CH$_3$C(CH$_3$)C(CH$_3$)CH$_3$ adsorbed on the Ru (0001) facet / detailed balance with unit sticking on optB88-vdW//rev-vdW-DF2 (remark: the same calculation in rev-vdW-DF2 missed its lab check on binding energies) / log10 k$_{des}$(200 °C) in s⁻¹: 6.2 / log10 k$_{des}$(300 °C) in s⁻¹: 8.3 / log10 k$_{des}$(400 °C) in s⁻¹: 9.8
2H-WS2 [P63/mmc], interstitial Mn / r2SCAN+rVV10 with HSE06 band edges (remark: a lower state may be missing; less sure for a partly filled d or f shell; a charge may not be stable) / trap level E$_t$ − E$_v$ (2+/+): 0.98 eV / trap depth E$_c$ − E$_t$ (2+/+): 0.60 eV / trap level E$_t$ − E$_v$ (+/0): 1.17 eV / trap depth E$_c$ − E$_t$ (+/0): 0.41 eV
polar orthorhombic (Pca21) HfO2 with Ba on 3.12% of the cation sites and compensating vacancies on 1.56% of the O sites, stress-free, one quasi-random Hf31BaO63 cell, uniform polarization reversal with oxygen crossing the cation planes, through Pbcm / r2SCAN+rVV10 (remark: not checked against measurements) / activation barrier for ferroelectric switching: 158.1 meV per formula unit / energy difference between the reversed and initial states at fixed dopant positions: -0.1 meV per formula unit / spontaneous polarisation along c, taken as half the switched charge: 64.8 μC cm⁻²
CH$_3$CC* + O* → CH$_2$CC* + OH* step on the (110) surface of W / harmonic transition-state theory on rev-vdW-DF2 (remark: this method missed its lab check on barriers) / log10 of the forward rate coefficient in s⁻¹ per surface site at 200 °C, for unit coverages of the reactants: -4.3 / log10 of the forward rate coefficient in s⁻¹ per surface site at 300 °C, for unit coverages of the reactants: -1.3 / log10 of the forward rate coefficient in s⁻¹ per surface site at 400 °C, for unit coverages of the reactants: 0.8 / log10(k$_{rev}$/s⁻¹) at 300 °C, per site at unit coverages: 10.8
H-terminated GaN(000$\bar{1}$), reaction GaCH3(g) + H* → GaH(CH3)* (insertion in a surface bond) at a surface N atom, θ_H = 0.75 ML, cell area 1.05 nm² / r2SCAN+rVV10 / change in activation energy on including ZPE, with the adsorbed state as the initial state: -0.16 eV / ZPE correction to the transition state energy, referenced to the separated reactants: -0.10 eV / ZPE contribution to the adsorption energy of the precursor state before reaction: 0.06 eV / ZPE(product) − ZPE(separated reactants): -0.02 eV
isolated neutral Be–Be diatomic system, spin-polarized (unrestricted), lowest state found / scalar-relativistic PBE0 (remark: unlike r2SCAN's) / net number of unpaired spins at a separation of 1.8 Å: 0.00
gas-phase reaction TeMe(OMe) → TeMe + OMe / a collision-limit estimate on ωB97M(2)//PBE0-D3(BJ) (remark: not checked against measurements; spin-orbit coupling is treated only roughly) / log10 of the upper-bound first-order rate constant (s⁻¹) in the high-pressure limit at 200 °C: -6.1 / log10 of the upper-bound first-order rate constant (s⁻¹) in the high-pressure limit at 300 °C: -1.9 / log10 of the upper-bound first-order rate constant (s⁻¹) in the high-pressure limit at 400 °C: 1.0
NH$_2$/NH-terminated amorphous Si$_3$N$_4$ (4.3 NH$_2$/nm², 4.3 NH/nm²), reaction N-H* + ZrCp(NMe2)3 → N-Zr(C5H5)(NMe2)2* + HNMe2 (ZrCp(NMe2)3 = (cyclopentadienyl)tris(dimethylamido)zirconium), 1.16 nm² supercell, gas pressure 10 Pa / transition-state theory on rev-vdW-DF2//r2SCAN+rVV10 (remark: this method missed its lab check on sticking probabilities; its edge-sharing tetrahedra may be unusually reactive; one patch of a glass that a learned potential made; the slab has a lower form) / activation energy for reaction out of the adsorbed state from the Arrhenius equation at 250 °C: 0.46 eV / log10 of the first-order rate constant for reaction of the adsorbed species, in s⁻¹, at 250 °C: 6.5 / decadic logarithm of the reverse reaction rate constant, k in s⁻¹, at 250 °C: 10.4 / log10 γ (γ = reaction probability per collision) at 250 °C: -4.3
clean RuAl(110) slab, C atom (in CH3; bonded to 3 H, and to Al and 2 Ru of the surface) of reacted GaMe3 (split into CH3Ga (on Ru), CH3 (on Ru) and CH3 (on Al and Ru)), adsorbate coverage of 1.00 per nm² / r2SCAN ΔSCF on r2SCAN+rVV10 geometries (remark: its lab check passed, but had no case like this; other products may be lower) / C 1s BE (vs. E$_F$, one-point calibration to experiment): 284.18 eV
Ti-site Mn dopant–oxygen vacancy complex at the 180° (100) domain wall in tetragonal PbTiO$_3$, SrTiO$_3$-clamped a and b, pair at (0.5, 0.5, 0.5) and (0.5, 0, 0.5) of nonpolar parent cell, total charge 0, DW area 65 Å²/pair, moving DW kept flat / PBEsol on r2SCAN+rVV10 geometries (remark: not checked against measurements) / domain-wall step barrier through the defect, easier direction: 0.112 eV / ΔE‡ of the domain-wall step through the defect, harder direction: 0.113 eV / overall activation energy for the domain wall to cross the defect, easier direction: 0.733 eV / highest overall energy barrier for domain-wall motion past the defect in the harder direction: 0.734 eV / total barrier to moving the same area of domain wall with no defect present: 0.317 eV
amorphous GaF3, reaction Ga(hfac)* + F* + Hhfac(g) → Ga(hfac)2* + HF(g) at a top Ga atom (originally bonded to 5 F), 1.39 nm² cell / r2SCAN+rVV10 (remark: not checked against measurements; crowded by its periodic images; one site of one small amorphous model) / reaction energy of the ligand uptake step: -0.06 eV
gas-phase reaction Ir(C5Me5)(chd) + H2 → IrH(chd) + C5Me5H, chd: 1,3-cyclohexadiene / transition-state theory on PBE0-D3(BJ) (remark: not checked against measurements; the saddle lies below the separated products; oxidative addition wasn't searched) / log10(k′/s⁻¹), with k′ the pseudo-first-order rate constant at 100 Pa co-reactant and 200 °C: -17.0 / log10(k′/s⁻¹), with k′ the pseudo-first-order rate constant at 100 Pa co-reactant and 300 °C: -12.2 / log10(k′/s⁻¹), with k′ the pseudo-first-order rate constant at 100 Pa co-reactant and 400 °C: -8.8
the gas-phase dissociative electron attachment e⁻ + RuCpCl(CO) → RuCl(CO)⁻ + Cp / PBE0-D3(BJ)//ωB97X-D3(BJ) (remark: not checked against measurements) / thermochemical threshold E$_{th}$(0 K): 1.47 eV
cubic Ag [Fm$\bar{3}$m] / PBEsol + non-self-consistent spin-orbit coupling on rescaled r2SCAN geometries (remark: not checked against measurements) / bulk ballistic conductance per unit area along [10$\bar{1}$] at 300 K: 0.925 ×10¹⁵ S/m²
unpassivated MgO(100) surface, etch step *OH + *OH → *O + H2O(g) (H2O forming from OH and a neighbouring OH; once the site has reacted with 2 HBr), simulation box with 1.41 nm² in-plane area / r2SCAN+rVV10 (remark: not checked against measurements; may include halogens' moves to other cations; other bonds change too; the initial surface may have a lower form) / reaction energy (to the separated products, at the best site found): 1.90 eV
hydroxylated bixbyite In$_2$O$_3$(111) slab carrying 3.4 bridge-bonded OH per nm², band of the bend of OH bonded to three In (the higher in wavenumber of 2 such; 3 modes per cell) at the reacting site before the step O-H* + HfCl4 → O-HfCl3* + HCl, computational cell 1.8 nm² in area / rev-vdW-DF2 (remark: such values missed their lab check in r2SCAN+rVV10) / intensity-weighted centroid of the harmonic frequencies: 639 cm^-1
isolated neutral Zn–I atom pair, spin-polarized (unrestricted), lowest state found / scalar-relativistic r2SCAN / net number of unpaired spins at a separation of 1.3 Å: 1 / net number of unpaired spins at a separation of 1.4 Å: 1 / net number of unpaired spins at a separation of 1.5 Å: 1 / net number of unpaired spins at a separation of 1.6 Å: 1 / net number of unpaired spins at a separation of 1.8 Å: 1 / net number of unpaired spins at a separation of 2 Å: 1
S segregated to the coincidence interface between Cu(111) and Ru(0001), most stable solute site, one solute atom every 0.72 nm², 13:12 match of surface cells, rotated 16.1°, Ru strained -2.7% and -2.7% in-plane / r2SCAN (remark: an idealized interface, with no sites tried inside the Ru) / closest S-Cu separation at the solute atom: 2.26 Å / closest S-Ru separation at the solute atom: 2.29 Å / QTAIM charge of the S solute: -0.67 e / S solute Voronoi volume: 12.5 Å^3
amorphous In-Ga-O with In:Ga = 1:1, In atom (bonded to 6 O at 2.11 to 2.28 Å), defect-free quenched configuration #1 / LAK on r2SCAN geometries (remark: such values missed their lab check, which had only other elements; a learned potential made the glass) / ¹¹⁵In quadrupole coupling C_Q (eQV_zz/h): 154 MHz
amorphous InGaZnO4 of low density (5.24 g/cm³), In atom (with a share of the trapped electrons; neighbours O at 2.13, 2.14 and 2.15 Å; nearest metal Ga at 2.64 Å; 2.62 Å from the defect) at interstitial H (charge -1; as a hydroxyl; nearest metals Zn at 2.5 Å, Ga at 2.5 Å, In at 2.6 Å, In at 2.7 Å and Zn at 3.0 Å) / LAK ΔSCF on r2SCAN geometries (remark: not checked against measurements; a learned potential made the glass; metals trap two of the electrons, and in HSE06 such forms are almost never as stable as charge +1; includes a lasting rearrangement of the glass; without the cell's charged background, about 0.2 eV higher per unit of positive charge) / ΔE$_B$(In 3d) with respect to the pristine-film In average: -0.06 eV
wurtzite AlN [P63mc], interstitial N, charge +1, spin 1, about Cs symmetry, nucleus: Al with 4 N at 1.85 to 1.92 Å, 1.92 Å from the atom with the most spin / DD-PBE0 on HSE06 geometries / ²⁷Al quadrupolar coupling constant: 15.0 MHz / atomic spin population (Voronoi partitioning): 0.035 electrons
intermediate of the gas-phase ligand exchange Nb(N(CH3)2)5 + AlH3 → NbH(N(CH3)2)4 + AlH2(N(CH3)2), singlet state, old and new bonds both present / ωB97X-D3(BJ) / Nb–N distance (bond broken in the reaction): 2.36 Å / MBO of the Nb–N bond that breaks in the reaction: 0.35 / Al–H distance (bond broken in the reaction): 1.67 Å / MBO of the Al–H bond that breaks in the reaction: 0.55 / Nb-H bond distance (bond that forms during the reaction): 2.00 Å / Mayer bond order of the Nb–H bond formed in the reaction: 0.35
electron-impact dissociative attachment of MoHF$_3$ gas forming MoF$_3$ and H⁻ / CCSD(T)//ωB97X-D3(BJ) (remark: not checked against measurements) / thermochemical threshold E$_{th}$(0 K): 1.71 eV
H-terminated Ge(100)-(2×1), one H per surface dimer atom, reaction SiH3Me → SiH2Me* + H* (SiH3Me = methylsilane), 1.28 nm² supercell, gas pressure 10 Pa / transition-state theory on optB88-vdW//r2SCAN+rVV10 (remark: r2SCAN+rVV10 missed its lab check on sticking probabilities; the product can fall back, so it assumes a further step that takes 1 s; with estimated vibrations) / log10 of the site-normalised net rate (s⁻¹) at 150 °C, parallel reactions not considered: -13.9 / log10 of the site-normalised net rate (s⁻¹) at 250 °C, parallel reactions not considered: -10.9 / log10 of the site-normalised net rate (s⁻¹) at 350 °C, parallel reactions not considered: -9.7 / log10 of the site-normalised net rate (s⁻¹) at 450 °C, parallel reactions not considered: -9.9